Simulation summary

## WNbSiC3 (space group P3m1), under biaxial strain of +1.6% in the (10-10) plane
PBEsol results
density of states within about 0.2 eV of the Fermi level: 0.452 states/eV per atom
energy relative to the unstrained cell: 8.473 meV/atom
mean in-plane stress, positive in tension: 6.843 GPa

## Pd2AgZn (space group P4/mmm)
LDA results
density of states within about 0.2 eV of the Fermi level: 0.241 states/eV per atom
mean Fermi velocity: 9.470 10⁵ m/s

## TaN2F4 (space group P-1), +3% uniaxial strain along [001]
optB88-vdW results
density of states within about 0.2 eV of the Fermi level: 0.693 states/eV per atom

## ZnAsS3 (space group C2/m)
DD-r2SCANH results
theoretical smallest direct gap: 3.147 eV

## Ag2SrSiS3Se (space group P1)
PBEsol results
electron effective mass: 0.24 electron masses

## InAuTe2 (space group P1)
r2SCAN results
volume: 32.6 Å³ per atom

## ZrKCsF6 (space group P312), under biaxial strain of -1.5% in the (10-10) plane
PBEsol results
lowest optical phonon at the zone centre (negative if imaginary): 25.77 cm⁻¹
mean electronic relative permittivity: 1.961
long-wavelength refractive index (mean over directions): 1.401

## Be2SSe (space group I-42d)
PET-OMAD-S+D3(BJ) (machine-learned potential) results
formation energy: -0.97 eV per atom

## MnCoCaGe2 (space group I-4m2)
LDA results
volume: 15.7 Å³ per atom

## Zr3MoAu2 (space group P4/mmm)
PBEsol results
density of states within about 0.2 eV of the Fermi level: 0.903 states/eV per atom
shear modulus (Hill average): 38.72 GPa
Young's modulus (Hill average): 107.1 GPa
elastic constant C11: 199.4 GPa
elastic constant C12: 133.0 GPa
elastic constant C13: 129.7 GPa

## GaInNa2S4 (space group I-4), in the Na2InGaSe4 lattice
r2SCAN results
static dielectric constant: 10.1

## Co4NbV3 (space group I4/mmm)
SOGGA results
density of states within about 0.4 eV of the Fermi level: 1.171 states/eV per atom
energy of mixing from CoV and CoNb in the P4/mmm structure: 30.96 meV/atom